Calculated properties

Q: What does DFT (LDA) give for NiRh2Te4 (Cm, monoclinic)?
A: The mean density of states in a window of roughly ±0.4 eV centred on E_F is 0.619 states/eV per atom.

Q: What does optB88-vdW give for N2TiZr (R-3m, rhombohedral)?
A: The mean density of states in a window of roughly ±0.4 eV centred on E_F is 0.361 states/eV per atom.

Q: What does r2SCAN+SOC give for Ga substituting for Si (Ga_Si) in AlSi2Y2 (C2/m, monoclinic) (1/14 substitution)?
A: The mean density of states in a window of roughly ±0.4 eV centred on E_F is 0.422 states/eV per atom.

Task: estimate the DFT-PBEsol result for Ge2SiSn (P-4m2, tetragonal).
Answer: mean density of states in a window of roughly ±0.4 eV centred on E_F 0.060 states/eV per atom, G_H 40.79 GPa, Young's modulus (Voigt–Reuss–Hill average) 101.0 GPa and alloy formation enthalpy from the F-43m parent compounds SiGe and SnGe 43.21 meV atom⁻¹

Q: What does DFT (LDA) give for a neutral Si monovacancy (V_Si) (site 1 of 4) in CGe3Si4 (Cm, monoclinic) (32-atom supercell) (remark: doubtful: it relaxed to a cell whose proportions differ from the given one's by over 8%)?
A: The mean density of states in a window of roughly ±0.4 eV centred on E_F is 0.197 states/eV per atom.

Q: What does DFT-PBEsol give for HfN6Nb2Zr3 (P-6m2, hexagonal)?
A: The mean density of states in a window of roughly ±0.4 eV centred on E_F is 0.345 states/eV per atom.

Q: What does DFT-r2SCAN give for a neutral Ge monovacancy (V_Ge) (site 5 of 11) in Ge11Pb (P3m1, trigonal) (48-atom supercell)?
A: The mean density of states in a window of roughly ±0.4 eV centred on E_F is 0.135 states/eV per atom.

Task: estimate the DFT (LDA) result for CGe3 (Cm, monoclinic).
Answer: mean density of states in a window of roughly ±0.4 eV centred on E_F 0.123 states/eV per atom

Task: estimate the DFT-r2SCAN result for NbSi6C7 (R3m).
Answer: mean density of states in a window of roughly ±0.4 eV centred on E_F 0.161 states/eV per atom

Task: estimate the r2SCAN+rVV10 result for LaNiSi (I41md, tetragonal) (ε_biaxial = -1.5%, strain plane (001) in the ordered-cell basis).
Answer: mean density of states in a window of roughly ±0.4 eV centred on E_F 0.710 states/eV per atom

Q: What does DFT-r2SCAN give for Cl substituting for N (next to 5 Hf and 1 Zr) in Hf4ZrN5 (I4/m) (6.67% Cl)?
A: The mean density of states in a window of roughly ±0.4 eV centred on E_F is 0.316 states/eV per atom.

Task: estimate the DFT-PBEsol result for the neutral C interstitial (C_i) in NbS (P-3m1, trigonal) (36-atom supercell).
Answer: mean density of states in a window of roughly ±0.4 eV centred on E_F 0.562 states/eV per atom

Q: What does DFT-r2SCAN give for Zn substituting for Ga in CaGaN (P4/nmm) (25% Zn)?
A: The mean density of states in a window of roughly ±0.4 eV centred on E_F is 0.149 states/eV per atom.

Q: What does DFT-r2SCAN give for neutral Th on the Y site (Th_Y) in Th3Y (Pm-3m, cubic) (32-atom supercell)?
A: The mean density of states in a window of roughly ±0.4 eV centred on E_F is 1.499 states/eV per atom.

Q: What does DFT-PBEsol give for Cl3PSc2 (P4/mmm, tetragonal) (remark: doubtful)?
A: The mean density of states in a window of roughly ±0.4 eV centred on E_F is 0.285 states/eV per atom.

Q: What does PW91 give for Al3Ni2 (R-3m, rhombohedral)?
A: The mean density of states in a window of roughly ±0.4 eV centred on E_F is 0.688 states/eV per atom.

Q: What does DFT-PBE give for Ru substituting for Ni (Ru_Ni) in Co3NiSi8 (Pm-3m, cubic) (1/4 substitution)?
A: The mean density of states in a window of roughly ±0.4 eV centred on E_F is 0.327 states/eV per atom.

Q: What does DFT-PBEsol give for C15 Ir2Y (Fd-3m, cubic)?
A: The mean density of states in a window of roughly ±0.4 eV centred on E_F is 0.721 states/eV per atom.

Q: What does DFT-PBE give for the neutral H interstitial (H_i) in rock-salt CTa (32-atom supercell)?
A: The mean density of states in a window of roughly ±0.4 eV centred on E_F is 0.299 states/eV per atom.

Task: estimate the DFT-PBEsol result for substitutional Ni (Ni_Ir) in hcp Ir (1/36 substitution).
Answer: mean density of states in a window of roughly ±0.4 eV centred on E_F 1.145 states/eV per atom

Q: What does revPBE give for neutral As on the Sb site (As_Sb) in As2GaIn2Sb (P3m1, trigonal) (24-atom supercell)?
A: The mean density of states in a window of roughly ±0.4 eV centred on E_F is 0.058 states/eV per atom.

Task: estimate the DFT-r2SCAN result for the neutral O interstitial (O_i) in Ge4NbTi (F222, orthorhombic) (36-atom supercell).
Answer: mean density of states in a window of roughly ±0.4 eV centred on E_F 0.348 states/eV per atom

Q: What does DFT (LDA) give for Ga substituting for Sn (Ga_Sn) in Se4SnTi (P2/m, monoclinic) (1/4 substitution)?
A: The mean density of states in a window of roughly ±0.4 eV centred on E_F is 0.374 states/eV per atom.

Task: estimate the DFT-PBE result for Ge substituting for Al (site 1 of 2) in Li9Al4 (P-1) (1 in 8).
Answer: mean density of states in a window of roughly ±0.4 eV centred on E_F 0.242 states/eV per atom